DFT results

Q: What does DFT (r2SCAN) give for Pd₂ZrHf in No. 123?
A: The resistivity times mean free path along worst axis is 6.83 ×10⁻¹⁶ Ω m².